Computed values

1. a-Al2O3 (7.2 OH/nm²), surface Al atom (bonded to 5 O, and to N of the adsorbate; 1.9 Å below the adsorbate-free surface's top heavy atom) beside intact adsorbed MeNH2, θ = 0.90 nm⁻²: r²SCAN+rVV10 (remark: one small patch, and a learned potential made the glass; the surface is metastable, as it has a lower form) shortest Al–O bond 1.83 Å, length of the longest aluminum–oxygen bond 2.11 Å, Al–N bond length to the adsorbate 2.03 Å